a dielectric-dependent hybrid with spin–orbit coupling gives the LaLuO3/PbSnO3 heterojunction, (001) orientation, at the in-plane lattice constant of PbSnO3 (remark: this method failed a lab check: barrier for electrons) an electron barrier from the first layer into the second of -3.432 eV. r2SCAN+rVV10 predicts that Au(111)/ZrO2(210) (polar orthorhombic hafnia type) has a spacing of 2.19 Å. r2SCAN+rVV10 gives RuAl2(101)/Ca3BN3(110) a work of separation of 1.51 J/m², a shortest distance across of 1.93 Å and an interface dipole of 2.93 eV. r2SCAN+rVV10 predicts that Pm-3m SrTiO3(110) on Cmce P(010) has a work of separation of 0.25 J/m², a shortest distance across of 1.70 Å and an interface dipole of -0.77 eV.